{"formula": "m-zirconium(IV) oxide", "case": "Ti on the Zr site, net charge -2, spin quantum number 1, approx. C1 local symmetry", "xc": "PBEsol on HSE06 geometries", "integrated spin density summed over all O sites [electrons]": 0.33, "integrated spin density summed over all Ti sites [electrons]": 1.30, "integrated spin density summed over all Zr sites [electrons]": 0.37}